{"formula": "MgO", "sg": "Fm-3m", "case": "Pt on Mg's site, charge 0, spin 1, about Oh symmetry, nucleus: Mg with 6 O at 2.10 to 2.12 Å, 2.99 Å from the atom with the most spin, mean of 12 alike", "xc": "DD-PBE0 on HSE06 geometries", "remark": "the isotropic part lacks core polarization", "²⁵Mg isotropic hyperfine coupling constant [MHz]": 0.38, "²⁵Mg axial hyperfine parameter b (A∥ = a + 2b) [MHz]": -0.12}